Computed values

Si dangling bond with mixed back-bonding (two O, one Si) near SiO2-covered Si(110), 1.4 Å into the amorphous SiO2 from interface 1, total charge 0, reaction: Si-Cl + H2O → Si-OH + HCl | r²SCAN+rVV10 (remark: one path at one site in one model; not checked against measurements) | energy of the initial state with respect to a lone neutral passivated site and a free H2O molecule -0.47 eV | final-state energy minus the summed energies of the separate neutral passivated site and gas-phase H2O molecule -0.51 eV
a Si dangling bond (backed by three Si) near the interface of HfO2 on Si(001), 0.7 Å into the Si from interface 2, the lower (001) face of Si against HfO2, total charge 0, reaction: Si-Cl + H2O → Si-OH + HCl | r²SCAN+rVV10 (remark: one path at one site in one model; an end point may not be fully relaxed; not checked against measurements) | energy of the initial state with respect to a lone neutral passivated site and a free H2O molecule 0.12 eV
dangling bond of N3≡Si• type near the Si3N4 interface with both polar faces of Al0.25Ga0.75N, 1.0 Å into the amorphous Si3N4 from interface 2, the N face, (000-1), of Al0.25Ga0.75N against Si3N4, total charge 0, reaction: Si-H + H2O → Si-OH + H2 | r²SCAN+rVV10 (remark: one path at one site in one model; not checked against measurements) | energy of the initial state with respect to a lone neutral passivated site and a free H2O molecule -0.39 eV | E(TS) w.r.t. isolated passivated site (q = 0) + gas-phase H2O 1.33 eV | final-state energy minus the summed energies of the separate neutral passivated site and gas-phase H2O molecule -0.11 eV